Computed values

According to DFT-PBEsol, monoclinic Ag7Cu3 in C2/m has a lowest zone-centre optic mode frequency (negative when imaginary) of 50.24 1/cm.

At the PET-OMAD-S (machine-learned potential) level, AuIn2 in Fm-3m shows a lowest zone-centre optic mode frequency (negative when imaginary) of 115.2 1/cm.

According to PET-OMat-S (machine-learned potential), hexagonal Hf6RuTeSe in P-6 has a lowest zone-centre optic mode frequency (negative when imaginary) of 65.86 1/cm.

At the PET-OMat-S (machine-learned potential) level, Ir2TiCuAl2 in P4mm shows a lowest zone-centre optic mode frequency (negative when imaginary) of 48.45 1/cm.